Simulation summary

Calculations on LaNiSi2 in Cmcm with DFT (r2SCAN) yield a formation energy per atom of -0.83 eV/atom.
Calculations on PbV2O6 in C2/m with DFT-PBEsol yield a Wulff-averaged surface energy of 0.34 J m⁻², a proportion of the equilibrium particle surface occupied by the dominant facet type of 40 %, a degree of flatness of the equilibrium particle shape of 1.58, an elongation of the equilibrium morphology of 1.04, a Wulff shape sphericity Ψ of 0.86 and a formation energy of a 5 nm nanoparticle of -2.113 eV/atom.
With hybrid DFT (HSE06), we obtain for Tl2ThBr6 in P2_1/c a computed smallest direct gap of 4.63 eV and a computed band gap with SOC of 4.27 eV.
With DFT (r2SCAN), we obtain for TbCoGe2 in Cmcm (remark: 4f moments left out) a magnetic moment of 0.00 μ_B/atom.
Calculations on MoRe2C in P-3m1 with revTPSS yield a computed bandgap of 0.00 eV.
Calculations on USc6C6 in P1 with hybrid DFT (HSE06) yield a computed bandgap of 0.49 eV.
Calculations on Th3Sc3Zr4Pt7Au3Pb7Sn3 in R3m with HSE06 with spin-orbit coupling yield a HSE06 direct–fundamental gap difference including SOC of 0.38 eV and a SOC-induced band gap narrowing (HSE06) of 0.22 eV.
Calculations on LiMgScNb6O11 in P3m1 with hybrid DFT (HSE06) yield a computed smallest direct gap of 1.55 eV.
Calculations on the La6Ac2O10NF(102) surface in Pm with G0W0 from r²SCAN, with the vacuum from r²SCAN yield a G0W0 electron affinity of 0.37 eV and an ionisation potential of the most stable crystal face from one-shot GW of 4.57 eV.
Calculations on Mn11NiP23N in P1 with DFT (r2SCAN) yield a D_calc of 4.75 g/cm³, an energy relative to competing phases of 100 meV atom⁻¹, a cohesive energy of the solid of 3.77 eV/atom and a total DOS at the Fermi energy of 0.21 per eV per atom.
With DFT (r2SCAN), we obtain for CoSbTe in Pmn2_1 an incompressibility of 100 GPa.
With DFT (r2SCAN), we obtain for the Ta2Nb3C4(101) surface in C2/m a γ_surf of 2.09 J m⁻².